An O atom (neighbours Zn at 1.96 Å (which has 4 O), In at 2.13 Å (5 O), In at 2.16 Å (4 O), In at 2.24 Å (5 O); 2.76 Å from the defect) at an O vacancy holding one H (charge +1; as H on metal; the missing O was bonded to 3 In; nearest metals In at 2.1 Å, In at 2.2 Å, In at 2.2 Å, In at 3.0 Å and In at 3.5 Å) in a-In–Ga–Zn–O with cation ratio In:Ga:Zn = 4:1:1 was studied in LAK on r2SCAN geometries (remark: such values missed their lab check; a learned potential made the glass), where its ¹⁷O quadrupole coupling C_Q (eQV_zz/h) equals 0.72 MHz and its EFG tensor asymmetry equals 0.39.